Simulation summary

With r2SCAN meta-GGA, we obtain for YAl3Ge3 [R-3] a V/N of 21.9 Å3/atom.

With DD-r2SCANH, we obtain for LiHo3GeS7 [P63] (remark: 4f levels left out) a calculated bandgap energy of 3.35 eV.